DFT results

According to r²SCAN, rhombohedral Sc4In4Te7Se (R3m) has a formation energy referenced to the R3m phases of ScInTe2 and ScInSe2 of 2.680 meV/atom.